Computed values

r²SCAN predicts that amorphous Ni81B19 (remark: a learned potential made the glass) has a density of 8.480 g/cm³, an average coordination number of 11.9, a mean bond length ⟨d⟩ of 2.379 angstrom and an E_form of -0.0373 eV atom⁻¹.
r2SCAN+D3 predicts that a-As0.19S0.81 (remark: a learned potential made the glass) has an E_form of 0.0195 eV atom⁻¹.
r2SCAN+rVV10 predicts that a-Ge0.34Te0.5Se0.16 (remark: a learned potential made the glass) has a density of 5.149 g/cm³, a modulus of elasticity of 20.2 GPa, an average coordination number of 2.69, a mean bond length ⟨d⟩ of 2.602 angstrom and an E_form of 0.000621 eV atom⁻¹.
r2SCAN with HSE06's shift gives a-Zn0.77Ga0.16Si0.07O1.15 (remark: a learned potential made the glass) a refractive index at a wavelength of 633 nm of 1.958.